Within PBE, thortveitite-type indium disilicate (remark: doubtful: it includes the strain energy of another functional's geometry) is found to have a formation energy per atom of -2.2 eV atom⁻¹.

Within LDA, AlB3N4 (Imm2) (at 3 GPa) (remark: doubtful: the k-points may have missed a band edge, or a crossing of bands) is found to have a calculated band gap of 2.9 eV.

ScCrH2 (Pmmm) was studied in r2SCAN, where its magnetic moment per atom equals 0.6 μB per atom.

SiGe9 (R3m) was studied in WC, where its calculated band gap equals 0.0 eV.

Within PBEsol, ordered BaZr₀.₅Ti₀.₅O₃ (Amm2) (+1% biaxial strain parallel to (001)) is found to have a longest O bond length in the first coordination shell of 2.133 Å and a strain along the (001) plane normal of -0.651 %.

Within r2SCAN, IrNiRu (P3m1) (remark: doubtful) is found to have a magnetic moment per atom of 0.3 μB per atom.

S₂SnTe₂V (P6̄m2) was studied in PBE+D3(BJ), where its average DOS within approximately ±0.2 eV of the Fermi level equals 0.304 states/eV per atom, its degree of spin polarisation around EF equals -18.09 % and its maximum local spin moment equals 0.837 Bohr magnetons.

Within PBE+U, Eu3Al2Ge4O14 (P321) is found to have a maximum local spin moment of 6.730 Bohr magnetons.